DFT results

crystal, system, method, remark, O 1s XPS binding energy shift (initial-state approximation) referenced to the mean of all O sites in the defect-free film [eV], "O 1s binding energy shift in the initial-state approximation, relative to the same atom without the defect [eV]"
amorphous In-Ga mixed oxide with a molar In-to-Ga ratio of 1:1, "O atom (bonded to 2 In and 1 Ga; 2.69 Å from the defect) (the lower in shift of 2 such) at an O vacancy holding two H (charge 0; as two H on metals; the missing O was bonded to 3 In and 1 Ga; nearest metals In at 1.9 Å, In at 2.1 Å, Ga at 2.4 Å, In at 2.5 Å and In at 3.9 Å)", r2SCAN, not checked against measurements; a learned potential made the glass; with the core hole its sign may differ, -0.13, -0.27
amorphous In-Ga-Zn oxide (In:Ga:Zn = 2:1:1), "O atom (bonded to 1 In, 1 Ga and 1 Zn; 3.95 Å from the defect) at an O vacancy holding one H (charge -1; as H on metal; the missing O was bonded to 1 Ga and 2 Zn; nearest metals Zn at 1.6 Å, Ga at 1.6 Å, Zn at 2.6 Å, Zn at 2.7 Å and Zn at 3.4 Å)", r2SCAN, "not checked against measurements; a learned potential made the glass; it may ionize in a larger cell; metals trap two of the electrons, and in HSE06 such forms are almost never as stable as charge +1; without the cell's charged background, about 0.2 eV higher per unit of positive charge; with the core hole its sign may differ", -0.14, -0.02
InGaZnO4 in a low-density amorphous state at 5.53 g/cm³, "O atom (bonded to 1 In, 1 Ga and 1 Zn; 2.85 Å from the defect) at an O vacancy with one H 2.6 Å away (charge -1; as H on metal; the missing O was bonded to 2 In and 1 Zn; the metals nearest to the vacant site are In at 1.5 Å, In at 1.9 Å, Zn at 3.3 Å, Zn at 3.4 Å and Zn at 3.5 Å)", r2SCAN, "not checked against measurements; a learned potential made the glass; the structure isn't a minimum in HSE06; metals trap two of the electrons, and in HSE06 such forms are almost never as stable as charge +1; without the cell's charged background, about 0.2 eV higher per unit of positive charge; with the core hole its sign may differ", 0.16, 0.42
amorphous Ga-Zn mixed oxide with a molar Ga-to-Zn ratio of 2:1, "O atom (bonded to 3 Ga; 1.55 Å from the defect) at an O vacancy with two H 3.4 and 5.8 Å away (charge +2; as one H on metal and a hydroxyl; the missing O was bonded to 2 Ga and 1 Zn; the metals nearest to the vacant site are Ga at 1.7 Å, Ga at 2.0 Å, Zn at 2.2 Å, Ga at 3.3 Å and Zn at 3.4 Å)", r2SCAN, "not checked against measurements; a learned potential made the glass; includes a lasting rearrangement of the glass; without the cell's charged background, about 0.2 eV higher per unit of positive charge; with the core hole its sign may differ", 0.82, 0.01
amorphous In-Ga mixed oxide with a molar In-to-Ga ratio of 1:5, "O atom (bonded to 1 In and 3 Ga; to 1 In and 2 Ga without the defect; 3.66 Å from the defect) at an O vacancy holding one H (charge +1; as H on metal; the missing O was bonded to 4 Ga; nearest metals Ga at 1.9 Å, Ga at 2.2 Å, Ga at 2.3 Å, Ga at 2.5 Å and Ga at 3.3 Å)", r2SCAN, "not checked against measurements; a learned potential made the glass; without the cell's charged background, about 0.2 eV higher per unit of positive charge; with the core hole its sign may differ", -0.17, 0.29
amorphous In-Zn mixed oxide with a molar In-to-Zn ratio of 1:1, "O atom (neighbours In at 2.05 Å (which has 4 O), In at 2.06 Å (5 O), In at 2.15 Å (6 O); 3.3 Å from the defect) at an O vacancy (charge +2; the missing O was bonded to 4 In; nearest metals In at 2.3 Å, In at 2.5 Å, In at 2.7 Å, In at 2.8 Å and Zn at 3.1 Å)", r2SCAN, "not checked against measurements; a learned potential made the glass; includes a lasting rearrangement of the glass; without the cell's charged background, about 0.2 eV higher per unit of positive charge; with the core hole its sign may differ", 0.26, 0.49
amorphous Ga2O3, "O atom (of a hydroxyl; neighbours Ga at 1.88 Å (which has 4 O), Ga at 1.94 Å (5 O); H at 0.976 Å; 0.98 Å from the defect) at interstitial H (charge +1; as a hydroxyl; nearest metals Ga at 2.4 Å, Ga at 2.5 Å, Ga at 3.0 Å, Ga at 3.1 Å and Ga at 3.2 Å)", r2SCAN, "not checked against measurements; a learned potential made the glass; without the cell's charged background, about 0.2 eV higher per unit of positive charge; with the core hole its sign may differ", 1.26, 2.01
amorphous In-Ga-Zn oxide (In:Ga:Zn = 1:1:2), "O atom (bonded to 2 In and 2 Zn; 2.94 Å from the defect) at an O vacancy holding two H (charge 0; as two H on metals; the missing O was bonded to 2 In and 2 Zn; nearest metals Zn at 1.8 Å, In at 2.2 Å, In at 2.4 Å, Zn at 2.6 Å and Ga at 3.3 Å)", r2SCAN, not checked against measurements; a learned potential made the glass; with the core hole its sign may differ, -0.01, -0.06